Relaxed structures from a DFT study of the reaction SiH2Cl* → SiHCl* + H* (decomposition of an adsorbed fragment; the group's H moves to a surface Ge atom that is two bonds from its site, and its Si atom bonds to a surface Ge atom that is two bonds from its site) at the two atoms of one dimer (Ge-SiH2Cl and Sn-Cl) on otherwise clean Ge(001)-2×1

They can include metastable forms and reference structures, such as a clean host or a free molecule. Learned potentials proposed many of the starting structures, and made any amorphous part.

A slab (Cl2Ge111H34SiSn), relaxed in r2SCAN+rVV10 with the first 64 atoms held:
149
Lattice="16.001 0 0 0 16.001 0 0 0 25" pbc="T T F"
H 2 0.829 6
H 6 0.829 6
H 10.001 0.829 6
H 14.001 0.829 6
H 2 3.171 6
H 6 3.171 6
H 10.001 3.171 6
H 14.001 3.171 6
H 2 4.829 6
H 6 4.829 6
H 10.001 4.829 6
H 14.001 4.829 6
H 2 7.171 6
H 6 7.171 6
H 10.001 7.171 6
H 14.001 7.171 6
H 2 8.83 6
H 6 8.83 6
H 10.001 8.83 6
H 14.001 8.83 6
H 2 11.172 6
H 6 11.172 6
H 10.001 11.172 6
H 14.001 11.172 6
H 2 12.83 6
H 6 12.83 6
H 10.001 12.83 6
H 14.001 12.83 6
H 2 15.172 6
H 6 15.172 6
H 10.001 15.172 6
H 14.001 15.172 6
Ge 2 2 7
Ge 6 2 7
Ge 10.001 2 7
Ge 14.001 2 7
Ge 2 6 7
Ge 6 6 7
Ge 10.001 6 7
Ge 14.001 6 7
Ge 2 10.001 7
Ge 6 10.001 7
Ge 10.001 10.001 7
Ge 14.001 10.001 7
Ge 2 14.001 7
Ge 6 14.001 7
Ge 10.001 14.001 7
Ge 14.001 14.001 7
Ge 0 2 8.414
Ge 4 2 8.414
Ge 8.001 2 8.414
Ge 12.001 2 8.414
Ge 0 6 8.414
Ge 4 6 8.414
Ge 8.001 6 8.414
Ge 12.001 6 8.414
Ge 0 10.001 8.414
Ge 4 10.001 8.414
Ge 8.001 10.001 8.414
Ge 12.001 10.001 8.414
Ge 0 14.001 8.414
Ge 4 14.001 8.414
Ge 8.001 14.001 8.414
Ge 12.001 14.001 8.414
Ge 4.049 4.004 9.82
Ge 7.974 3.999 9.829
Ge 12.028 4.005 9.849
Ge 15.979 4.001 9.821
Ge 4.019 7.992 9.822
Ge 7.974 7.997 9.836
Ge 12.051 7.986 9.808
Ge 15.945 7.997 9.827
Ge 4.039 12.006 9.802
Ge 7.97 12.018 9.824
Ge 12.071 12.028 9.826
Ge 15.998 12.003 9.811
Ge 4.019 15.995 9.833
Ge 7.943 15.998 9.828
Ge 12.013 15.991 9.834
Ge 15.936 15.998 9.824
Ge 1.967 0 11.146
Ge 2.021 4.003 11.144
Ge 1.976 7.998 11.148
Ge 10.036 7.96 11.128
Ge 2.029 11.994 11.146
Ge 10.022 12.024 11.134
Ge 9.982 4.071 11.196
Ge 9.967 15.995 11.168
Ge 6.012 4.013 11.322
Ge 14.023 4.01 11.322
Ge 5.983 7.975 11.312
Ge 13.983 7.986 11.337
Ge 5.992 11.994 11.288
Ge 14.053 11.99 11.308
Ge 5.987 15.987 11.345
Ge 13.971 15.994 11.338
Ge 10.151 9.999 12.404
Ge 1.992 2.001 12.532
Ge 9.999 2.004 12.521
Ge 1.989 5.999 12.542
Ge 2.027 9.997 12.541
Ge 1.983 13.998 12.528
Ge 9.985 6.046 12.635
Ge 5.988 9.995 12.713
Ge 9.94 14.044 12.652
Ge 5.962 2.007 12.771
Ge 14.005 2.009 12.776
Ge 6.005 5.997 12.816
Ge 13.97 5.984 12.809
Ge 14.027 10.005 12.769
Ge 5.957 13.96 12.795
Ge 14.012 13.974 12.781
Ge 8.19 9.955 13.761
Ge 0.081 1.877 14.124
Ge 3.896 2.134 14.135
Ge 8.06 2.08 14.069
Ge 11.915 2.174 14.099
Ge 3.907 5.865 14.127
Ge 0.068 6.134 14.131
Ge 0.101 9.865 14.119
Ge 3.949 10.122 14.134
Ge 11.947 10.196 14.061
Ge 11.943 13.75 14.143
Ge 3.881 13.854 14.132
Ge 0.085 14.116 14.132
Ge 11.896 5.768 14.155
Ge 8.069 6.019 14.216
Ge 7.963 13.725 14.27
Ge 0.976 4.009 14.918
Ge 3.02 7.998 14.913
Ge 0.994 11.986 14.92
Ge 8.817 15.917 14.919
Ge 3.004 15.998 14.909
Ge 11.297 15.958 14.864
Ge 8.871 3.996 15.428
Sn 11.296 8.025 15.36
Ge 8.617 8.18 15.406
Ge 8.885 11.67 15.39
Ge 0.613 -0.001 15.734
Ge 0.625 8.003 15.748
Ge 11.424 3.945 15.812
Ge 3.369 4.004 15.752
Ge 11.431 11.926 15.782
Ge 3.388 11.986 15.755
H 6.305 10.094 16.54
H 8.117 3.885 16.771
Si 7.772 10.002 16.801
Cl 12.102 8.166 17.591
Cl 8.02 9.978 18.848

A slab (Cl2Ge111H36SiSn), relaxed in r2SCAN+rVV10 with the first 64 atoms held:
151
Lattice="16.001 0 0 0 16.001 0 0 0 25" pbc="T T F"
H 2 0.829 6
H 6 0.829 6
H 10.001 0.829 6
H 14.001 0.829 6
H 2 3.171 6
H 6 3.171 6
H 10.001 3.171 6
H 14.001 3.171 6
H 2 4.829 6
H 6 4.829 6
H 10.001 4.829 6
H 14.001 4.829 6
H 2 7.171 6
H 6 7.171 6
H 10.001 7.171 6
H 14.001 7.171 6
H 2 8.83 6
H 6 8.83 6
H 10.001 8.83 6
H 14.001 8.83 6
H 2 11.172 6
H 6 11.172 6
H 10.001 11.172 6
H 14.001 11.172 6
H 2 12.83 6
H 6 12.83 6
H 10.001 12.83 6
H 14.001 12.83 6
H 2 15.172 6
H 6 15.172 6
H 10.001 15.172 6
H 14.001 15.172 6
Ge 2 2 7
Ge 6 2 7
Ge 10.001 2 7
Ge 14.001 2 7
Ge 2 6 7
Ge 6 6 7
Ge 10.001 6 7
Ge 14.001 6 7
Ge 2 10.001 7
Ge 6 10.001 7
Ge 10.001 10.001 7
Ge 14.001 10.001 7
Ge 2 14.001 7
Ge 6 14.001 7
Ge 10.001 14.001 7
Ge 14.001 14.001 7
Ge 0 2 8.414
Ge 4 2 8.414
Ge 8.001 2 8.414
Ge 12.001 2 8.414
Ge 0 6 8.414
Ge 4 6 8.414
Ge 8.001 6 8.414
Ge 12.001 6 8.414
Ge 0 10.001 8.414
Ge 4 10.001 8.414
Ge 8.001 10.001 8.414
Ge 12.001 10.001 8.414
Ge 0 14.001 8.414
Ge 4 14.001 8.414
Ge 8.001 14.001 8.414
Ge 12.001 14.001 8.414
Ge 15.935 -0.002 9.825
Ge 4.05 4.003 9.826
Ge 7.976 4.004 9.826
Ge 12.019 4.008 9.848
Ge 15.97 3.997 9.83
Ge 4.021 7.992 9.82
Ge 7.969 7.997 9.827
Ge 12.05 7.986 9.802
Ge 15.958 7.998 9.82
Ge 4.042 12.009 9.808
Ge 7.975 12.004 9.808
Ge 12.06 12.017 9.813
Ge 15.986 12.008 9.823
Ge 4.02 15.997 9.838
Ge 7.956 15.998 9.83
Ge 12.012 15.994 9.836
Ge 1.965 0 11.149
Ge 2.019 4 11.147
Ge 1.983 7.999 11.148
Ge 10.029 7.963 11.119
Ge 2.027 12.001 11.147
Ge 10.016 12.036 11.111
Ge 9.977 4.033 11.2
Ge 9.973 15.985 11.18
Ge 6.021 4.005 11.331
Ge 14.004 3.985 11.336
Ge 5.985 7.981 11.31
Ge 13.995 7.994 11.318
Ge 6.005 12.012 11.288
Ge 14.027 12.03 11.32
Ge 5.997 15.991 11.343
Ge 13.974 15.997 11.341
Ge 10.135 10.001 12.378
Ge 1.992 2.002 12.54
Ge 10.021 1.996 12.531
Ge 1.994 5.999 12.538
Ge 2.032 10 12.537
Ge 1.984 13.999 12.539
Ge 9.971 6.046 12.607
Ge 9.982 13.981 12.583
Ge 5.986 10.006 12.705
Ge 14.072 10.018 12.74
Ge 5.983 1.999 12.788
Ge 13.974 1.991 12.815
Ge 5.994 6.002 12.813
Ge 14.015 5.99 12.783
Ge 5.985 13.979 12.804
Ge 13.964 14.005 12.824
Ge 8.187 9.988 13.76
Ge 11.973 10.109 13.993
Ge 0.075 1.87 14.134
Ge 11.867 1.88 14.137
Ge 8.093 2.031 14.089
Ge 3.903 2.133 14.138
Ge 3.904 5.869 14.131
Ge 11.92 5.905 14.093
Ge 0.088 6.135 14.14
Ge 0.118 9.878 14.125
Ge 3.952 10.133 14.132
Ge 3.897 13.867 14.133
Ge 0.071 14.134 14.139
Ge 8.064 6.063 14.207
Ge 8.049 13.877 14.213
Ge 11.849 14.092 14.159
Ge 3.008 0 14.922
Ge 0.978 3.998 14.923
Ge 3.027 8.008 14.914
Ge 0.996 12.01 14.922
Ge 9.075 15.971 15.004
Ge 11.279 3.921 15.345
Ge 11.274 12.015 15.322
Ge 8.783 4.01 15.386
Sn 11.25 8.058 15.42
Ge 8.584 8.226 15.418
Ge 8.784 11.76 15.352
Ge 0.62 0.002 15.748
Ge 11.453 15.997 15.745
Ge 3.371 4.004 15.753
Ge 0.632 8.011 15.753
Ge 3.392 11.997 15.752
H 6.348 10.169 16.66
H 8.249 3.926 16.825
H 11.797 3.973 16.791
Si 7.826 10.068 16.839
H 11.803 11.91 16.76
Cl 12.129 8.169 17.616
Cl 8.201 10.064 18.863

A slab (Cl2Ge111H34SiSn), relaxed in r2SCAN+rVV10 with the first 64 atoms held:
149
Lattice="16.001 0 0 0 16.001 0 0 0 25" pbc="T T F"
H 2 0.829 6
H 6 0.829 6
H 10.001 0.829 6
H 14.001 0.829 6
H 2 3.171 6
H 6 3.171 6
H 10.001 3.171 6
H 14.001 3.171 6
H 2 4.829 6
H 6 4.829 6
H 10.001 4.829 6
H 14.001 4.829 6
H 2 7.171 6
H 6 7.171 6
H 10.001 7.171 6
H 14.001 7.171 6
H 2 8.83 6
H 6 8.83 6
H 10.001 8.83 6
H 14.001 8.83 6
H 2 11.172 6
H 6 11.172 6
H 10.001 11.172 6
H 14.001 11.172 6
H 2 12.83 6
H 6 12.83 6
H 10.001 12.83 6
H 14.001 12.83 6
H 2 15.172 6
H 6 15.172 6
H 10.001 15.172 6
H 14.001 15.172 6
Ge 2 2 7
Ge 6 2 7
Ge 10.001 2 7
Ge 14.001 2 7
Ge 2 6 7
Ge 6 6 7
Ge 10.001 6 7
Ge 14.001 6 7
Ge 2 10.001 7
Ge 6 10.001 7
Ge 10.001 10.001 7
Ge 14.001 10.001 7
Ge 2 14.001 7
Ge 6 14.001 7
Ge 10.001 14.001 7
Ge 14.001 14.001 7
Ge 0 2 8.414
Ge 4 2 8.414
Ge 8.001 2 8.414
Ge 12.001 2 8.414
Ge 0 6 8.414
Ge 4 6 8.414
Ge 8.001 6 8.414
Ge 12.001 6 8.414
Ge 0 10.001 8.414
Ge 4 10.001 8.414
Ge 8.001 10.001 8.414
Ge 12.001 10.001 8.414
Ge 0 14.001 8.414
Ge 4 14.001 8.414
Ge 8.001 14.001 8.414
Ge 12.001 14.001 8.414
Ge 15.938 -0.002 9.823
Ge 4.052 4.003 9.826
Ge 7.976 4.003 9.827
Ge 12.02 4.008 9.848
Ge 15.971 3.998 9.829
Ge 4.019 7.992 9.817
Ge 7.966 7.997 9.825
Ge 12.046 7.986 9.804
Ge 15.956 7.998 9.818
Ge 4.043 12.009 9.808
Ge 7.975 12.005 9.81
Ge 12.06 12.017 9.815
Ge 15.986 12.008 9.822
Ge 4.022 15.997 9.836
Ge 7.962 15.998 9.835
Ge 12.009 15.993 9.841
Ge 1.968 0.001 11.147
Ge 2.019 4 11.145
Ge 1.981 8 11.146
Ge 10.025 7.959 11.121
Ge 2.027 12.001 11.146
Ge 10.017 12.036 11.114
Ge 9.978 4.036 11.202
Ge 9.978 15.985 11.201
Ge 6.022 4.005 11.333
Ge 14.006 3.987 11.334
Ge 5.98 7.98 11.305
Ge 13.994 7.994 11.315
Ge 6.004 12.013 11.29
Ge 14.029 12.028 11.319
Ge 5.996 15.991 11.341
Ge 13.977 15.999 11.338
Ge 10.127 10.001 12.377
Ge 1.994 2.001 12.537
Ge 10.015 2.011 12.549
Ge 1.993 6 12.536
Ge 2.03 10 12.536
Ge 1.986 14 12.536
Ge 9.963 6.04 12.614
Ge 9.973 13.964 12.607
Ge 5.98 10.003 12.701
Ge 14.07 10.017 12.739
Ge 5.982 1.996 12.788
Ge 13.982 1.993 12.811
Ge 5.993 6.005 12.811
Ge 14.016 5.992 12.78
Ge 5.984 13.981 12.804
Ge 13.975 14.005 12.819
Ge 8.177 9.978 13.758
Ge 11.974 10.13 13.992
Ge 0.079 1.87 14.131
Ge 11.887 1.887 14.141
Ge 8.083 2.031 14.103
Ge 3.903 2.132 14.136
Ge 3.903 5.869 14.129
Ge 11.927 5.895 14.095
Ge 0.087 6.136 14.137
Ge 0.116 9.877 14.122
Ge 3.949 10.131 14.13
Ge 3.897 13.866 14.132
Ge 0.076 14.135 14.136
Ge 8.054 6.066 14.213
Ge 8.034 13.87 14.236
Ge 11.871 14.099 14.163
Ge 3.008 -0.001 14.921
Ge 0.979 4 14.919
Ge 3.024 8.007 14.913
Ge 0.995 12.009 14.919
Ge 9.071 15.966 14.999
Ge 11.293 3.925 15.379
Ge 8.783 4.016 15.39
Sn 11.253 8.063 15.403
Ge 8.585 8.223 15.418
Ge 8.782 11.748 15.353
Ge 11.287 12.022 15.356
Ge 0.619 0.003 15.748
Ge 11.452 0.001 15.731
Ge 3.371 4.004 15.75
Ge 3.391 11.996 15.749
Ge 0.629 8.011 15.752
H 6.338 10.154 16.652
H 8.236 3.936 16.825
Si 7.816 10.059 16.837
Cl 12.13 8.166 17.601
Cl 8.181 10.052 18.863

A slab (Cl2Ge111H34SiSn), relaxed in r2SCAN+rVV10 with the first 64 atoms held:
149
Lattice="16.001 0 0 0 16.001 0 0 0 25" pbc="T T F"
H 2 0.829 6
H 6 0.829 6
H 10.001 0.829 6
H 14.001 0.829 6
H 2 3.171 6
H 6 3.171 6
H 10.001 3.171 6
H 14.001 3.171 6
H 2 4.829 6
H 6 4.829 6
H 10.001 4.829 6
H 14.001 4.829 6
H 2 7.171 6
H 6 7.171 6
H 10.001 7.171 6
H 14.001 7.171 6
H 2 8.83 6
H 6 8.83 6
H 10.001 8.83 6
H 14.001 8.83 6
H 2 11.172 6
H 6 11.172 6
H 10.001 11.172 6
H 14.001 11.172 6
H 2 12.83 6
H 6 12.83 6
H 10.001 12.83 6
H 14.001 12.83 6
H 2 15.172 6
H 6 15.172 6
H 10.001 15.172 6
H 14.001 15.172 6
Ge 2 2 7
Ge 6 2 7
Ge 10.001 2 7
Ge 14.001 2 7
Ge 2 6 7
Ge 6 6 7
Ge 10.001 6 7
Ge 14.001 6 7
Ge 2 10.001 7
Ge 6 10.001 7
Ge 10.001 10.001 7
Ge 14.001 10.001 7
Ge 2 14.001 7
Ge 6 14.001 7
Ge 10.001 14.001 7
Ge 14.001 14.001 7
Ge 0 2 8.414
Ge 4 2 8.414
Ge 8.001 2 8.414
Ge 12.001 2 8.414
Ge 0 6 8.414
Ge 4 6 8.414
Ge 8.001 6 8.414
Ge 12.001 6 8.414
Ge 0 10.001 8.414
Ge 4 10.001 8.414
Ge 8.001 10.001 8.414
Ge 12.001 10.001 8.414
Ge 0 14.001 8.414
Ge 4 14.001 8.414
Ge 8.001 14.001 8.414
Ge 12.001 14.001 8.414
Ge 4.056 4.006 9.834
Ge 7.98 4.001 9.821
Ge 12.016 4.006 9.837
Ge 15.966 3.999 9.822
Ge 4.045 7.994 9.806
Ge 7.977 7.998 9.828
Ge 12.034 7.983 9.804
Ge 15.954 7.999 9.824
Ge 4.053 12.006 9.82
Ge 7.99 12.008 9.813
Ge 12.057 12.017 9.802
Ge 15.985 12.006 9.817
Ge 4.022 15.996 9.845
Ge 7.945 15.998 9.834
Ge 11.985 15.994 9.845
Ge 15.925 15.999 9.831
Ge 2.005 3.998 11.148
Ge 2.004 8.003 11.118
Ge 10.024 7.972 11.142
Ge 2.017 12.005 11.15
Ge 10.037 12.04 11.119
Ge 1.957 -0.001 11.156
Ge 9.985 4.028 11.192
Ge 9.948 15.964 11.205
Ge 6.035 3.996 11.336
Ge 14.003 3.978 11.314
Ge 5.996 7.992 11.311
Ge 13.983 7.995 11.318
Ge 6.022 12.029 11.3
Ge 14.025 12.03 11.295
Ge 13.955 15.991 11.34
Ge 5.99 15.982 11.358
Ge 10.161 10.016 12.4
Ge 9.989 2.004 12.541
Ge 2.068 6.02 12.516
Ge 2.112 9.982 12.519
Ge 2 2.003 12.552
Ge 9.985 6.022 12.616
Ge 1.996 13.999 12.56
Ge 9.932 13.961 12.621
Ge 6.028 10.022 12.705
Ge 13.954 10.029 12.726
Ge 6.022 1.996 12.802
Ge 13.961 1.993 12.801
Ge 6.018 5.999 12.797
Ge 13.917 5.977 12.761
Ge 6.054 13.981 12.841
Ge 13.941 13.992 12.81
Ge 8.215 10.027 13.773
Ge 0.057 10.068 14.027
Ge 0.058 1.845 14.135
Ge 3.929 2.116 14.132
Ge 11.878 2.092 14.149
Ge 3.93 5.878 14.114
Ge 0.035 5.953 14.051
Ge 3.986 10.126 14.116
Ge 11.925 10.262 14.089
Ge 3.937 13.871 14.129
Ge 0.048 14.156 14.137
Ge 8.099 1.853 14.155
Ge 11.877 5.805 14.168
Ge 8.044 6.119 14.246
Ge 11.868 13.822 14.181
Ge 8.098 13.973 14.285
Ge 1.083 3.912 14.925
Ge 0.982 8.016 14.895
Ge 1.102 12.099 14.925
Ge 3.021 15.99 14.924
Ge 10.982 15.957 14.905
Ge 9.022 3.972 14.997
Ge 3.466 8.006 15.255
Sn 11.311 8.068 15.368
Ge 8.637 8.269 15.434
Ge 8.842 11.798 15.366
Ge 3.452 4.008 15.744
Ge 3.473 11.988 15.747
Ge 11.418 3.942 15.788
Ge 11.393 11.976 15.832
Ge 0.627 15.999 15.751
Ge 8.622 15.969 15.765
H 6.292 10.126 16.505
H 3.661 8.004 16.782
Si 7.76 10.114 16.79
Cl 12.176 8.104 17.582
Cl 7.955 10.081 18.845

A slab (Cl2Ge111H34SiSn), relaxed in r2SCAN+rVV10 with the first 64 atoms held:
149
Lattice="16.001 0 0 0 16.001 0 0 0 25" pbc="T T F"
H 2 0.829 6
H 6 0.829 6
H 10.001 0.829 6
H 14.001 0.829 6
H 2 3.171 6
H 6 3.171 6
H 10.001 3.171 6
H 14.001 3.171 6
H 2 4.829 6
H 6 4.829 6
H 10.001 4.829 6
H 14.001 4.829 6
H 2 7.171 6
H 6 7.171 6
H 10.001 7.171 6
H 14.001 7.171 6
H 2 8.83 6
H 6 8.83 6
H 10.001 8.83 6
H 14.001 8.83 6
H 2 11.172 6
H 6 11.172 6
H 10.001 11.172 6
H 14.001 11.172 6
H 2 12.83 6
H 6 12.83 6
H 10.001 12.83 6
H 14.001 12.83 6
H 2 15.172 6
H 6 15.172 6
H 10.001 15.172 6
H 14.001 15.172 6
Ge 2 2 7
Ge 6 2 7
Ge 10.001 2 7
Ge 14.001 2 7
Ge 2 6 7
Ge 6 6 7
Ge 10.001 6 7
Ge 14.001 6 7
Ge 2 10.001 7
Ge 6 10.001 7
Ge 10.001 10.001 7
Ge 14.001 10.001 7
Ge 2 14.001 7
Ge 6 14.001 7
Ge 10.001 14.001 7
Ge 14.001 14.001 7
Ge 0 2 8.414
Ge 4 2 8.414
Ge 8.001 2 8.414
Ge 12.001 2 8.414
Ge 0 6 8.414
Ge 4 6 8.414
Ge 8.001 6 8.414
Ge 12.001 6 8.414
Ge 0 10.001 8.414
Ge 4 10.001 8.414
Ge 8.001 10.001 8.414
Ge 12.001 10.001 8.414
Ge 0 14.001 8.414
Ge 4 14.001 8.414
Ge 8.001 14.001 8.414
Ge 12.001 14.001 8.414
Ge 15.933 0 9.823
Ge 4.061 4.002 9.83
Ge 7.983 4.001 9.83
Ge 12.034 4.008 9.846
Ge 15.98 3.999 9.826
Ge 4.013 7.993 9.817
Ge 7.959 7.996 9.825
Ge 12.039 7.982 9.807
Ge 15.948 7.996 9.823
Ge 0.001 12.007 9.815
Ge 4.054 12.011 9.812
Ge 7.982 12.007 9.813
Ge 12.071 12.014 9.804
Ge 4.02 15.997 9.836
Ge 7.937 15.999 9.832
Ge 11.992 15.995 9.838
Ge 1.963 0.004 11.144
Ge 2.025 4.004 11.147
Ge 1.975 8.003 11.147
Ge 10.012 7.955 11.124
Ge 2.036 12.006 11.148
Ge 10.038 12.031 11.102
Ge 9.996 4.027 11.198
Ge 9.948 15.972 11.188
Ge 13.96 0.003 11.326
Ge 6.033 4.001 11.343
Ge 14.02 3.997 11.332
Ge 5.975 7.99 11.307
Ge 13.982 7.983 11.326
Ge 6.014 12.028 11.303
Ge 14.042 12.015 11.297
Ge 5.981 15.987 11.358
Ge 10.116 9.999 12.373
Ge 1.992 2.003 12.534
Ge 9.983 1.995 12.55
Ge 1.992 6.004 12.537
Ge 2.029 10.004 12.536
Ge 1.984 14.008 12.537
Ge 9.987 6.024 12.628
Ge 9.923 13.962 12.584
Ge 5.977 10.012 12.706
Ge 14.067 10.017 12.732
Ge 5.99 1.999 12.807
Ge 13.993 1.995 12.797
Ge 5.986 6.011 12.808
Ge 13.995 5.982 12.807
Ge 6.013 13.983 12.841
Ge 13.998 13.999 12.777
Ge 8.174 10.019 13.766
Ge 11.966 10.097 13.975
Ge 0.082 1.875 14.133
Ge 3.899 2.134 14.136
Ge 11.901 2.109 14.139
Ge 11.91 5.791 14.149
Ge 3.9 5.879 14.135
Ge 0.084 6.138 14.137
Ge 0.109 9.874 14.116
Ge 3.942 10.144 14.135
Ge 3.898 13.874 14.13
Ge 11.89 13.965 14.097
Ge 0.07 14.138 14.134
Ge 8.077 1.86 14.15
Ge 8.03 6.104 14.248
Ge 8.086 14.022 14.254
Ge 3.001 0.001 14.921
Ge 10.944 0.025 14.948
Ge 0.982 4.006 14.92
Ge 3.024 8.019 14.919
Ge 0.979 12.009 14.901
Ge 9.024 3.966 14.996
Ge 11.207 11.965 15.326
Sn 11.296 8.021 15.384
Ge 8.635 8.273 15.411
Ge 8.704 11.803 15.36
Ge 0.61 0.006 15.749
Ge 3.36 12.01 15.744
Ge 11.418 3.948 15.779
Ge 3.371 4.006 15.75
Ge 0.624 8.014 15.752
Ge 8.579 15.984 15.787
H 11.808 11.927 16.739
Si 8.074 10.056 16.997
Cl 6.03 10.117 17.329
Cl 12.071 8.242 17.619
H 8.704 10.039 18.346

A slab (Cl2Ge111H34SiSn), relaxed in r2SCAN+rVV10 with the first 64 atoms held:
149
Lattice="16.001 0 0 0 16.001 0 0 0 25" pbc="T T F"
H 2 0.829 6
H 6 0.829 6
H 10.001 0.829 6
H 14.001 0.829 6
H 2 3.171 6
H 6 3.171 6
H 10.001 3.171 6
H 14.001 3.171 6
H 2 4.829 6
H 6 4.829 6
H 10.001 4.829 6
H 14.001 4.829 6
H 2 7.171 6
H 6 7.171 6
H 10.001 7.171 6
H 14.001 7.171 6
H 2 8.83 6
H 6 8.83 6
H 10.001 8.83 6
H 14.001 8.83 6
H 2 11.172 6
H 6 11.172 6
H 10.001 11.172 6
H 14.001 11.172 6
H 2 12.83 6
H 6 12.83 6
H 10.001 12.83 6
H 14.001 12.83 6
H 2 15.172 6
H 6 15.172 6
H 10.001 15.172 6
H 14.001 15.172 6
Ge 2 2 7
Ge 6 2 7
Ge 10.001 2 7
Ge 14.001 2 7
Ge 2 6 7
Ge 6 6 7
Ge 10.001 6 7
Ge 14.001 6 7
Ge 2 10.001 7
Ge 6 10.001 7
Ge 10.001 10.001 7
Ge 14.001 10.001 7
Ge 2 14.001 7
Ge 6 14.001 7
Ge 10.001 14.001 7
Ge 14.001 14.001 7
Ge 0 2 8.414
Ge 4 2 8.414
Ge 8.001 2 8.414
Ge 12.001 2 8.414
Ge 0 6 8.414
Ge 4 6 8.414
Ge 8.001 6 8.414
Ge 12.001 6 8.414
Ge 0 10.001 8.414
Ge 4 10.001 8.414
Ge 8.001 10.001 8.414
Ge 12.001 10.001 8.414
Ge 0 14.001 8.414
Ge 4 14.001 8.414
Ge 8.001 14.001 8.414
Ge 12.001 14.001 8.414
Ge 15.933 -0.001 9.824
Ge 4.059 4.002 9.829
Ge 7.983 4.001 9.829
Ge 12.034 4.008 9.846
Ge 15.977 3.999 9.826
Ge 4.011 7.993 9.816
Ge 7.96 7.996 9.825
Ge 12.039 7.983 9.808
Ge 15.945 7.997 9.824
Ge 0 12.007 9.817
Ge 4.054 12.01 9.81
Ge 7.984 12.007 9.813
Ge 12.072 12.014 9.805
Ge 4.019 15.997 9.835
Ge 7.939 15.999 9.831
Ge 11.995 15.996 9.837
Ge 1.964 0.002 11.145
Ge 2.023 4.002 11.145
Ge 1.974 8.001 11.147
Ge 10.012 7.957 11.126
Ge 2.037 12.004 11.148
Ge 10.039 12.031 11.104
Ge 9.996 4.028 11.197
Ge 9.952 15.977 11.184
Ge 13.962 0.002 11.331
Ge 6.031 3.999 11.339
Ge 14.017 3.998 11.334
Ge 5.973 7.988 11.302
Ge 13.981 7.985 11.332
Ge 6.014 12.028 11.299
Ge 14.041 12.015 11.301
Ge 5.981 15.99 11.352
Ge 10.128 10 12.38
Ge 1.991 2.002 12.534
Ge 9.982 1.998 12.549
Ge 1.988 6.001 12.537
Ge 2.03 10.002 12.537
Ge 1.989 14.004 12.537
Ge 9.984 6.024 12.626
Ge 9.928 13.969 12.578
Ge 5.981 10.009 12.698
Ge 14.067 10.02 12.742
Ge 5.991 2 12.804
Ge 13.99 1.996 12.8
Ge 5.983 6.009 12.8
Ge 13.988 5.984 12.811
Ge 6.012 13.987 12.83
Ge 14 13.997 12.786
Ge 8.176 10.019 13.758
Ge 11.965 10.097 13.994
Ge 0.08 1.872 14.133
Ge 8.076 1.869 14.148
Ge 3.9 2.13 14.133
Ge 11.897 2.115 14.142
Ge 3.898 5.872 14.13
Ge 0.08 6.134 14.137
Ge 0.114 9.875 14.125
Ge 3.951 10.133 14.132
Ge 3.905 13.871 14.129
Ge 11.888 13.968 14.103
Ge 0.08 14.13 14.14
Ge 11.9 5.799 14.155
Ge 8.021 6.114 14.239
Ge 8.083 14.034 14.233
Ge 10.94 0.03 14.946
Ge 0.98 4.003 14.921
Ge 3.023 8.01 14.913
Ge 0.999 12.003 14.92
Ge 3.004 15.998 14.92
Ge 9.016 3.979 14.995
Ge 8.697 11.831 15.334
Ge 11.195 11.971 15.336
Sn 11.284 8.022 15.405
Ge 8.623 8.272 15.42
Ge 0.614 0.003 15.75
Ge 3.371 4.001 15.749
Ge 3.393 12.002 15.747
Ge 11.41 3.954 15.782
Ge 0.627 8.008 15.752
Ge 8.572 15.987 15.781
H 6.345 10.153 16.662
Si 7.826 10.098 16.836
H 11.781 11.937 16.754
Cl 12.115 8.214 17.616
Cl 8.207 10.109 18.859
